{"formula": "CsRbNiBr5", "sg": "Imm2", "case": "lattice fixed to that of CsRbNiCl5", "xc": "r2SCAN", "net spin moment [μB per atom]": 0.12}
{"formula": "MgSc2SnO", "sg": "P4/mmm", "xc": "PBEsol", "N(E) within ~0.2 eV of EF [states/eV per atom]": 0.631}
{"formula": "V4Co5Sb5", "sg": "I-4", "case": "(100) in-plane biaxial strain of +1%", "xc": "PBEsol", "remark": "doubtful", "electron effective mass [m_e]": 1.07}
{"formula": "PbSnZn2Se4", "sg": "R3m", "xc": "mBEEF", "N(E) within ~0.2 eV of EF [states/eV per atom]": 0.062}
{"formula": "Li3CeSb2", "sg": "P-3m1", "case": "+1.2% shear deformation between [11-20] and [1-100]", "xc": "PBEsol", "mean nearest-neighbour distance [Å]": 2.805, "smallest first-neighbour distance of lithium [Å]": 2.706, "d_max from Li to its first coordination shell [Å]": 3.184}
{"formula": "Hf3W2C2N3", "sg": "R3m", "xc": "PBEsol", "N(E) within ~0.2 eV of EF [states/eV per atom]": 0.414}
{"formula": "Sc5Sb4S", "sg": "Immm", "case": "-1.6% uniaxial strain along [010]", "xc": "r2SCAN", "calculated band gap [eV]": 0.00}
{"formula": "LiSmAg2P2", "sg": "P-3m1", "xc": "BEEF-vdW", "net spin moment [μB per atom]": 0.89}
{"formula": "BaSr2S3", "sg": "C2/m", "xc": "TASK", "remark": "doubtful", "electron effective mass [m_e]": 0.44}
{"formula": "Pt2B", "sg": "P63/mmc", "xc": "HSE06", "N(E) within ~0.2 eV of EF [states/eV per atom]": 0.482}
{"formula": "Cs2HfF4I2", "sg": "I4/mmm", "xc": "LDA", "lowest zone-center optical phonon frequency (negative if imaginary) [cm-1]": -45.30}
{"formula": "Ir5Pt3Ni2", "sg": "Cm", "case": "Cm configuration, 52% heteroatomic pairs", "xc": "r2SCAN", "lattice parameter a [Å]": 21.89, "unit-cell edge length b [Å]": 2.718, "lattice parameter c [Å]": 4.710, "volumetric mass density [g/cm³]": 19.77, "mean nearest-neighbour distance [Å]": 2.623, "lattice angle β of the conventional cell [deg]": 93.97}
{"formula": "Sc3C2", "sg": "R-3m", "case": "at a pressure of 15 GPa", "xc": "PBEsol", "N(E) within ~0.2 eV of EF [states/eV per atom]": 0.567}
{"formula": "CdIn4P4S", "sg": "R3m", "case": "(0001) in-plane biaxial strain of +1%", "xc": "PET-OMat-S (machine-learned potential)", "E_strain [meV/atom]": 1.867, "average in-plane normal stress (+ tensile, − compressive) [GPa]": 1.147}
{"formula": "In2VF6", "sg": "C2/m", "xc": "HSE06", "max. atomic spin moment ms [μB]": 1.048}
{"formula": "Mg2NiSe4", "sg": "Imma", "xc": "r2SCAN", "volumetric mass density [g/cm³]": 4.557, "mean nearest-neighbour distance [Å]": 2.480, "lattice parameter a [Å]": 7.319, "unit-cell edge length b [Å]": 7.660, "lattice parameter c [Å]": 11.00, "average of the 4 shortest interatomic distances from the Se site [Å]": 2.560}